amorphous InGaZnO4 with a low mass density of 5.53 g cm⁻³, O atom (bonded to 1 In and 2 Ga at 1.83 to 2.22 Å), defect-free, quenched sample 3 by r2SCAN with semicore states (remark: such values missed their lab check; a learned potential made the glass) => ¹⁷O C_Q 4.64 MHz
monoclinic HfO2 (space group P21/c), interstitial Au, charge +3 by r²SCAN (remark: such values missed their lab check) => initial-state O 1s core-level shift (CLS) in binding energy vs. pristine bulk, mean over 4 atoms 2.0 Å from the defect centre 2.19 eV, initial-state O 1s core-level shift (CLS) in binding energy vs. pristine bulk, mean over 2 atoms 2.7 Å from the defect centre 0.62 eV, initial-state O 1s core-level shift (CLS) in binding energy vs. pristine bulk, mean over 2 atoms 3.1 Å from the defect centre 0.68 eV, initial-state O 1s core-level shift ΔE_B with respect to the perfect crystal for the atom at 3.3 Å from the defect centre 0.61 eV, initial-state O 1s core-level shift (CLS) in binding energy vs. pristine bulk, mean over 2 atoms 4.5 Å from the defect centre 0.84 eV
BPSG with an atomic ratio B:P:Si = 3:2:14 (modeled as Si28B6P4O75), reaction B-O + NH3 → B-NH2 + H-O of one molecule with one B-O bond, at one 1.37 Å bond picked as typical, with the attacked B bonded to 3 O, and the leaving O to 1 B and 1 Si at an angle of 138° to the bond, at the transition state by r2SCAN+rVV10 (remark: the glass is a bond-switching model) => ν_imag (rest of the glass frozen) 834 1/cm, B(attacked)–O(leaving) distance 2.17 angstrom, interatomic distance from the attacked B center to the N of the reacting molecule 1.53 angstrom, separation between the incoming molecule's N and the transferred H 1.19 angstrom, distance between the leaving O and the transferred H 1.30 angstrom
α-quartz silicon dioxide (space group P3_221, trigonal), Cu at an interstitial site next to C incorporated on the O sublattice, charge 0, spin 1/2, about C1 symmetry, nucleus: O with 2 Si at 1.60 to 1.63 Å, 2.77 Å from the atom with the most spin by r2SCAN on HSE06 geometries (remark: in a test radical the isotropic part was over 25% off the all-electron value) => ¹⁷O hyperfine coupling (A_xx + A_yy + A_zz)/3 -17.8 MHz, anisotropic part b of the ¹⁷O hyperfine interaction (A∥ = a_iso + 2b) -4.11 MHz
regular zinc-oxygen bond near the interface of amorphous HfO2 on amorphous In3GaZn2O8, 0.9 Å into the amorphous HfO2 from interface 1, total charge 0, reaction: Zn-O + H2 → Zn-H + H-O by HISS (remark: one path at one site in one model; the bonds that change differ from those named; not checked against measurements) => activation barrier in the forward direction 1.25 eV, reverse barrier 1.21 eV, energy of the final state relative to the initial state 0.04 eV
cyclo[C(CHCH)CHCHCHCH](ads) + O(ads) → cyclo[C(CHC)CHCHCHCH](ads) + OH(ads) on Ni(111) by r2SCAN+rVV10//rev-vdW-DF2 (remark: not checked against measurements) => reaction energy with each species adsorbed separately 0.08 eV
gaseous Si(OH)(NH2)3 by ωB97X-D3(BJ) => μ_tot 1.44 D
gas-phase dissociation GeH3(NHtBu)⁺ → GeH3⁺ + NHtBu by ωB97M-V//ωB97X-D3(BJ) (remark: not checked against measurements) => reaction energy for dissociation at 0 K 3.20 eV
an extra Ru atom in amorphous HfO2, charge +2, Fermi level at mid-gap, mean over cells' lowest sites by DD-PBE0 on r2SCAN geometries (remark: not checked against measurements; a learned potential made the glass) => formation energy with μ_Ru set to the energy of an isolated Ru atom -3.40 eV
MoPt2Si3 (space group Pmc2_1, orthorhombic), r2SCAN structure, axes a < c < b by r²SCAN => average carrier speed at the Fermi level 6.61 ×10⁵ m/s
amorphous InGaZnO_x (In/Ga/Zn molar ratio 1/1/4), O atom (bonded to 2 Ga and 2 Zn; 2.75 Å from the defect) at an O vacancy holding one H (charge -1; as H on metal; the missing O was bonded to 2 Ga and 1 Zn; nearest metals Ga at 1.8 Å, Zn at 1.9 Å, Ga at 2.7 Å, Ga at 3.1 Å and Ga at 3.4 Å) by HSE06 on r2SCAN geometries (remark: such values missed their lab check; a learned potential made the glass; it may ionize in a larger cell; metals trap two of the electrons, and in HSE06 such forms are almost never as stable as charge +1) => ¹⁷O C_Q 3.91 MHz
Co at the Rh/TiN coincidence phase boundary with (111) planes facing each other and N-terminated TiN, one solute atom per 1.00 nm², matched at 16:13 surface cells, rotated by 13.9°, TiN strained by -0.4% and -0.4% by RPBE (remark: the same calculation in r2SCAN missed its lab check; an idealized interface, with no sites tried inside the TiN) => Rice-Wang change in cleavage work per impurity atom (negative when embrittling), impurity left on the TiN side of the cleaved interface -0.14 eV
Mo (space group Im-3m), P trapped at a vacancy, P next to 14 Mo by r²SCAN (remark: not checked against measurements) => binding energy E_b between the vacancy and the P interstitial (zero-point vibrations omitted, positive if binding is favourable) 6.92 eV, interstitial P–vacancy binding energy including zero-point energy (positive = attractive) 6.97 eV
Al surface vacancy at the fcc Al (210) surface, ideal cut by r²SCAN (remark: this method missed its lab check on pure metals' adatoms; this ideal face wouldn't be stable in equilibrium) => migration energy E_m for motion along [001] 0.64 eV, migration energy barrier transverse to [001] 0.73 eV
amorphous In-Ga-Zn oxide (In:Ga:Zn = 2:1:1), Ga atom (bonded to 5 O; to 4 O without the defect; 3.51 Å from the defect) at an O vacancy (charge 0; the missing O was bonded to 1 Ga and 2 Zn; nearest metals Ga at 1.6 Å, Zn at 1.6 Å, Zn at 2.8 Å, Zn at 3.0 Å and Zn at 3.3 Å) by HSE06 on r2SCAN geometries (remark: such values missed their lab check; a learned potential made the glass; the sign means little, as η is near 1) => ⁷¹Ga C_Q 13.0 MHz
amorphous Al2O3 with 7.2 OH per nm², reaction O-H* + HfCp2Me2 → O-Hf(C5H5)Me2* + CpH (HfCp2Me2 = bis(cyclopentadienyl)dimethylhafnium), 1.11 nm² cell, gas at 10 Pa by transition-state theory on r2SCAN+rVV10 (remark: this method missed its lab check on sticking probabilities; a lower path may exist; includes a surface proton's move; one patch of a glass that a learned potential made; the slab has a lower form; with estimated vibrations) => log10 of the net rate per site in s⁻¹ at 150 °C, ignoring competing reactions -0.7, log10 of the net rate per site in s⁻¹ at 250 °C, ignoring competing reactions -1.1, log10 of the net rate per site in s⁻¹ at 350 °C, ignoring competing reactions -1.4, log10 of the net rate per site in s⁻¹ at 450 °C, ignoring competing reactions -1.6
cleavage of the Si–O bond in Si(CH3)2(OH)-OSi(OH)3, a molecular model of low-k organosilicate glass, by aqueous HF, 3 further explicit waters, etchant at 1 mol/L, associative path by PBE0-D3(BJ)/SMD//B3LYP-D4 (remark: this method missed its lab check; the change with temperature is unreliable) => log10 of the reaction rate per bond in 1/s from the Eyring equation at 80 °C with 1 M etchant -1.3
amorphous Si3N4 with 4.3×10¹⁴ cm⁻² NH2 and 4.3×10¹⁴ cm⁻² NH, MoO2Cl2 adsorbed on a full inhibitor layer of acetic acid (bound by AcOH + NH2* → C2H3O2* + NH3; 4.3 per nm²), 1.16 nm² cell by transition-state theory on ωB97M-V//r2SCAN+rVV10 (remark: not checked against measurements; one patch of a glass that a learned potential made; the slab has a lower form; with estimated vibrations) => Arrhenius parameter E_a of molecular desorption at 400 °C 1.08 eV, lg(k_des/s⁻¹), molecular desorption, T = 250 °C 6.8, lg(k_des/s⁻¹), molecular desorption, T = 400 °C 9.1, lg(k_des/s⁻¹), molecular desorption, T = 550 °C 10.6
bixbyite indium(III) oxide (space group Ia-3, cubic), Mg incorporated on the In sublattice next to F incorporated on the O sublattice, charge 0, on the In site with 6 O at 2.18 Å, atom: O with 1 Mg at 2.06 Å and 3 In at 2.11 to 2.21 Å, 2.1 Å from the defect by r2SCAN ΔSCF (remark: such values missed their lab check) => O 1s core-level shift relative to the perfect crystal -0.34 eV, initial-state contribution to the O 1s core-level shift relative to the perfect crystal -0.49 eV, screening contribution to the O 1s binding-energy shift with respect to the pristine crystal 0.15 eV
wurtzite AlN doped with 25% Sc on the cation sites, (0001) film at +2% biaxial strain, one quasi-random Al36Sc12N48 cell by r2SCAN+rVV10 => mean Bader net atomic charge on aluminum 2.49 e, mean Bader net atomic charge on scandium 1.90 e, mean Bader net atomic charge on nitrogen -2.34 e
reaction chain-C6* → 2 CCC* on Si-terminated tetragonal WSi2(112), chain-C6: a chain of bare carbon atoms by harmonic transition-state theory on optB88-vdW//rev-vdW-DF2 (remark: the same calculation in rev-vdW-DF2 missed its lab check on barriers; the surface itself rearranges) => base-10 logarithm of the per-site reverse rate constant in s⁻¹ at 300 °C and unit coverages -4.4
gas-phase reaction SbH2(NEtMe) → SbH3 + MeN=CHMe by transition-state theory on r2SCAN-D4//PBE0-D3(BJ) (remark: not checked against measurements) => base-10 logarithm of the high-pressure limiting rate constant (in s⁻¹) at 200 °C -13.3, base-10 logarithm of the high-pressure limiting rate constant (in s⁻¹) at 300 °C -8.6, base-10 logarithm of the high-pressure limiting rate constant (in s⁻¹) at 400 °C -5.3
the gas-phase ion-pair formation e⁻ + CH2FCl → CH2Cl⁺ + F⁻ + e⁻ by ωB97M-V//ωB97X-D3(BJ) (remark: not checked against measurements) => thermodynamic threshold (T = 0 K) 10.03 eV
m-HfO2(001) on a-SiO2, O atom (bonded to 3 Hf at 2.04 to 2.13 Å; 2.6 Å from the defect's centre; 4.5 Å into the monoclinic HfO2 from the interface) at interstitial H (charge -1; 4.5 Å into the monoclinic HfO2 from the interface) in a stack by HSE06 ΔSCF (remark: atoms' shifts narrowly missed their lab check; one small model of the interface) => O 1s binding energy shift with respect to the same atom without the defect -0.25 eV
wurtzite GaN doped with 8.33% Gd on the cation sites, (0001) film at -2% biaxial strain, one quasi-random Ga44Gd4N48 cell, uniform polarization reversal through the layered hexagonal structure by r2SCAN+rVV10 (remark: 4f levels left out) => transition-state cell volume normalized per cation site 24.56 Å³, axial ratio c/a of the saddle-point configuration 1.780, computed band gap (at the transition state) 2.07 eV
Sc substituting for Al at the Σ5 (210)[001] symmetric tilt grain boundary in L12 Al3Sc, 0.89 solute atoms per nm² by r²SCAN (remark: not checked against measurements) => minimum E_seg with respect to an equivalent bulk Al3Sc site (negative if bound) -0.58 eV
gas-phase reaction Mo(Me-amd)3 + NH3 → Mo(NH2)(Me-amd)2 + HMe-amd, Me-amd: N,N'-dimethylacetamidinato by ωB97M-V//PBE0-D3(BJ) (remark: not checked against measurements; a ground state's spin is unsure) => 298 K reaction enthalpy 102.6 kJ mol⁻¹, reaction Gibbs energy, Δ_rG, at T = 298 K and p = 1 bar 92 kJ mol⁻¹, reaction Gibbs energy, Δ_rG, at T = 500 K and p = 1 bar 81 kJ mol⁻¹, reaction Gibbs energy, Δ_rG, at T = 700 K and p = 1 bar 69 kJ mol⁻¹
oxygen vacancy (V_O) close to the interface between amorphous HfO2 and amorphous InGaZn4O7, 0.6 Å into the amorphous InGaZn4O7 from interface 1, total charge 0, reaction: the O vacancy + H2 → 2 H on its cations by r2SCAN+rVV10 (remark: one path at one site in one model; the H2 is bound to the site; not checked against measurements) => ΔE_TS vs. neutral site + H2(g) 1.08 eV
B2H6 on bare NiSi(010), Miller indices referred to the Pnma cell with b as the short axis, coverage 0.89 per nm², intact by r2SCAN+rVV10 (remark: not checked against measurements; the thin slab distorts; the surface is metastable, as it has a lower form; at best metastable, as a reacted form is lower in r2SCAN+rVV10; a bond of the surface opens) => energy of adsorption, negative when adsorption is favorable -0.86 eV
O atom adsorbed on the Ru(10-11) surface by rev-vdW-DF2 => minimum adsorbate–surface O–Ru distance 2.01 angstrom
hydrogen-terminated Ge(111) surface, band of the rock of AsH2 bonded to Ge (one mode per cell) at the reacting site after the step AsH3(g) + H* → AsH2* + H2(g) (at a surface Ge atom), 1.2 nm² cell by rev-vdW-DF2 (remark: not checked against measurements; the product may have lower forms) => I_IR per cell (E ⊥ surface) 0.0 km/mol
amorphous gallium-zinc oxide (1:5 Ga:Zn), hydroxyl's O at interstitial H (charge -1; with two electrons trapped on metals) by HSE06 ΔSCF on r2SCAN geometries (remark: a learned potential made the glass; without the cell's charged background, about 0.2 eV higher per unit of positive charge; some sites may ionize in a larger cell; most sites include a lasting rearrangement of the glass; most sites are probably less stable than at charge +1) => ΔE_B(O 1s) relative to the O average in the defect-free film (mean of 8 sites) 1.31 eV, O 1s core-level binding energy shift relative to the O average in the defect-free film (minimum over 8 sites) 0.41 eV, O 1s core-level shift (CLS) from the mean O 1s BE of the defect-free film, maximum across 8 sites 2.02 eV